Q: What does r²SCAN give for LiWAsO6 (space group P42nm)?
A: The hole self-trapping energy is 0.38 eV and the self-trapped hole level depth is 1.59 eV.

Q: What does r²SCAN give for orthorhombic magnesium orthovanadate (space group Cmce, no. 64)?
A: The hole self-trapping energy is 0.60 eV and the self-trapped hole level depth is 1.69 eV.

Task: estimate the r²SCAN result for Sr2Si3O8 (space group P21/c).
Answer: hole self-trapping energy 1.36 eV, self-trapped hole level depth 3.01 eV and depth of the self-trapped hole level on O 3.01 eV

Q: What does r²SCAN give for tetragonal Li₂BeSiSe₄ (space group I4̄, no. 82)?
A: The hole self-trapping energy is 0.01 eV and the self-trapped hole level depth is 0.56 eV.

Q: What does r²SCAN give for Sr3WO6 (space group P21/c)?
A: The hole self-trapping energy is 0.92 eV and the self-trapped hole level depth is 2.35 eV.

Q: What does r²SCAN give for Ba5Nb2O9(O2) (space group C2/c)?
A: The hole self-trapping energy is 0.99 eV and the self-trapped hole level depth is 2.07 eV.

Task: estimate the r²SCAN result for Ba2CO4 (space group Pnma).
Answer: hole self-trapping energy 0.77 eV and self-trapped hole level depth 2.05 eV

Task: estimate the r²SCAN result for tetragonal Zn(NH₂)₂ (space group I4̄2d, no. 122).
Answer: hole self-trapping energy 0.68 eV and self-trapped hole level depth 1.40 eV

Task: estimate the r²SCAN result for HfTiO4 (space group P2/c).
Answer: hole self-trapping energy 0.52 eV and self-trapped hole level depth 1.69 eV

Q: What does r²SCAN give for monoclinic LiCuAl₂S₄ (space group Pc, no. 7)?
A: The hole self-trapping energy is 0.11 eV and the self-trapped hole level depth is 0.36 eV.

Q: What does r2SCAN+rVV10 give for tetragonal silica (space group I4̄2d, no. 122)?
A: The hole self-trapping energy is 0.82 eV and the self-trapped hole level depth is 2.29 eV.

Q: What does r²SCAN give for tetragonal KLa₂AuO₅ (space group P4/mbm, no. 127)?
A: The hole self-trapping energy is 0.61 eV and the self-trapped hole level depth is 1.48 eV.

Q: What does r²SCAN give for orthorhombic sodium metasilicate (space group Cmc2₁, no. 36)?
A: The hole self-trapping energy is 0.85 eV and the self-trapped hole level depth is 2.13 eV.

Task: estimate the r²SCAN result for orthorhombic Mg₂Sc₂O₅ (space group Cmcm, no. 63).
Answer: hole self-trapping energy 0.55 eV and self-trapped hole level depth 1.84 eV

Q: What does r²SCAN give for rhombohedral Rb₂CaHgF₆ (space group R3, no. 146)?
A: The hole self-trapping energy is 1.56 eV and the self-trapped hole level depth is 3.36 eV.

Task: estimate the r2SCAN+rVV10 result for cubic Sb₄Si₃O₁₂ (space group I4̄3d, no. 220).
Answer: hole self-trapping energy 0.44 eV and self-trapped hole level depth 1.41 eV

Q: What does r2SCAN+rVV10 give for KNaIn2F6 (space group Pc)?
A: The hole self-trapping energy is 1.57 eV and the self-trapped hole level depth is 3.19 eV.

Q: What does r²SCAN give for LiAlSiO4 (space group I-4)?
A: The hole self-trapping energy is 1.15 eV, the self-trapped hole level depth is 2.73 eV and the depth of the self-trapped hole level on O is 2.73 eV.

Task: estimate the r2SCAN+rVV10 result for orthorhombic selenium dioxide (space group Pbca, no. 61).
Answer: hole self-trapping energy 0.11 eV and self-trapped hole level depth 1.35 eV

Task: estimate the r²SCAN result for ferroelectric potassium dihydrogen phosphate.
Answer: hole self-trapping energy 1.71 eV and self-trapped hole level depth 3.77 eV

Q: What does r2SCAN+rVV10 give for magnesium aluminate spinel?
A: The hole self-trapping energy is 0.66 eV and the self-trapped hole level depth is 2.06 eV.

Q: What does r²SCAN give for triclinic potassium dimolybdate (space group P1̄, no. 2)?
A: The hole self-trapping energy is 0.92 eV and the self-trapped hole level depth is 2.56 eV.

Task: estimate the r²SCAN result for YHO (space group Pnma).
Answer: hole self-trapping energy 0.29 eV and self-trapped hole level depth 2.56 eV

Q: What does r²SCAN give for monoclinic calcium metaniobate (space group P2₁/c, no. 14)?
A: The hole self-trapping energy is 0.71 eV and the self-trapped hole level depth is 1.96 eV.